Calculated properties

Task: estimate the scalar-relativistic ωB97M-V result for the Ti + Cs system (two neutral atoms in free space) (lowest electronic state found, relative to the separate atoms) (remark: not checked against measurements).
Answer: interatomic potential energy U(r) at r = 0.7 Å 646.2 eV, interatomic potential energy U(r) at r = 0.8 Å 412.2 eV, interatomic potential energy U(r) at r = 0.9 Å 275.0 eV, interatomic potential energy U(r) at r = 1 Å 185.2 eV, interatomic potential energy U(r) at r = 1.1 Å 123.7 eV and interatomic potential energy U(r) at r = 1.2 Å 84.26 eV

Task: estimate the r²SCAN-D4/SMD//B3LYP-D4 result for the aqueous cleavage of the Si-C bond of Si(OH)3-CH2SiH3 (a cluster model of SiC or SiCO) by HF2⁻ (2 further explicit waters, etchant at 1 mol/L, associative path) (remark: this method missed its lab check; the change with temperature is unreliable).
Answer: log10 of the pseudo-first-order Eyring rate constant per bond in s⁻¹ at 80 °C and 1 mol/L etchant -9.2

Task: estimate the r²SCAN+rVV10 result for the band of the Hf-O stretch of OH bonded to two Hf (mixed with the skeletal bend at Hf bonded to three Cl and three O; one mode per cell) at the reacting site before the step O-H* + O-HfCl3* → (O)2HfCl2* + HCl (earlier: HfCl4 binds at O-H and loses Cl as HCl) on hydroxylated monoclinic HfO2(-111), with 2.3 terminal OH and 2.3 bridging OH per nm² (1.3 nm² cell) (remark: such values missed their lab check in r2SCAN+rVV10; less sure, as it couples to atoms that were held).
Answer: harmonic vibrational frequency 438 cm⁻¹ and ω$_{harm}$ (D in place of H) 424 cm⁻¹

Task: estimate the r²SCAN+rVV10 result for an unsupported 6-cation-layer ZrO$_2$ (100) slab cleaved from the monoclinic P21/c phase (with 1 HF taken up on each face per 28 Å² cell) (remark: not checked against measurements).
Answer: average cation Bader charge in cation layer 1 from the surface (averaged over both surfaces) 2.66 e, average cation Bader charge in cation layer 2 from the surface (averaged over both surfaces) 2.67 e and average cation Bader charge in cation layer 3 from the surface (averaged over both surfaces) 2.67 e

Task: estimate the HSE06 on r²SCAN+rVV10 geometries result for rutile TiO2 with 2 Bi for Ti and 1 O vacancy in 8 formula units (lowest arrangement found, stress-free, space group Cm) (remark: not checked against measurements).
Answer: calculated bandgap energy 3.26 eV

Q: What does rev-vdW-DF2 give for gaseous Ti2(C6H15NSi)2(NMe2)4 in the saturated vapor over solid Ti2(C6H15NSi)2(NMe2)4 (C6H15NSi has SMILES CC[Si]([N-2])(CC)CC) (molecular crystal, space group P21/c, 2 formula units per primitive cell) (remark: this method missed its lab check on differences between like compounds; melting and decomposition are ignored; this method overstates metal-organics' vapor pressures, on average over tenfold; this functional's sublimation energies depend on the pseudopotentials)?
A: The gas-phase mole fraction at the 1 Torr saturation temperature is 1.

Q: What does r²SCAN+rVV10 give for an unsupported 5-cation-layer Hf$_{0.5}$Zr$_{0.5}$O$_2$ (111) slab cleaved from the monoclinic P21/c phase (Hf and Zr in alternate planes, with 4 HF taken up on each face per 49 Å² cell) (remark: not checked against measurements; sensitive to the arrangement of H)?
A: The mean bond length of F bound to 1 cation (at the face with the lower vacuum level) is 1.98 Å, the mean Bader charge of F bound to 1 cation (at the face with the lower vacuum level) is -0.74 e, the ⟨M–F⟩ bond length of 2-coordinated F at the lower-vacuum-level termination is 2.08 Å, the average net charge from Bader partitioning for fluorine bonded to 2 cations at the surface with the lower vacuum energy level is -0.76 e, the ⟨M–O⟩ bond length of 3-coordinated O at the lower-vacuum-level termination is 2.08 Å and the average net charge from Bader partitioning for oxygen bonded to 3 cations at the surface with the lower vacuum energy level is -1.30 e.

Task: estimate the CCSD(T)//ωB97X-D3(BJ) result for the gas-phase dissociative ionization e⁻ + MoMe5 → MoMe4 + CH3⁺ + 2 e⁻ (remark: not checked against measurements).
Answer: thermochemical threshold at 0 K 11.20 eV